Computed values

## monoclinic Ge3Si3N8 (space group #5), +2.4% uniaxial strain along [001]
MACE-MPA-0 (machine-learned potential) results
ΔE vs. the undeformed cell: 3.734 meV atom⁻¹
uniaxial tensile stress (negative in compression): 4.671 GPa

## WMoSe4 (space group Pmmn), +1% uniaxial strain along [010]
r2SCAN+D3(BJ)-ATM results
ΔE vs. the undeformed cell: 0.247 meV atom⁻¹
uniaxial tensile stress (negative in compression): 0.376 GPa

## antiperovskite Ca3SnO, +2.25% shear strain between [001] and [110]
r2SCAN+rVV10 results
ΔE vs. the undeformed cell: 1.949 meV atom⁻¹
shear stress τ: 1.246 GPa

## ZrNbN2 (space group P4/mmm), +2.4% biaxial strain in the (001) plane
MACE-MPA-0 (machine-learned potential) results
ΔE vs. the undeformed cell: 21.70 meV atom⁻¹
average of the two in-plane principal stresses (tension taken as positive): 11.60 GPa